We ran r²SCAN on CdMgMoO6Zn (R3, No. 146) and found that its static dielectric constant is 24. When Al2MgO6Sn (R3, No. 146) (+1% equibiaxial strain in (0001)) is calculated with GGA-PBEsol, the static dielectric constant is 12. We ran r²SCAN on c-boron nitride (+2% uniaxial strain parallel to [001]) and found that its static dielectric constant is 7. Measurements on unstrained BN (zincblende, F-43m) find a static permittivity of 7.1. We ran GGA-PBEsol on B2O5SrZn (C2, No. 5) and found that its static dielectric constant is 8.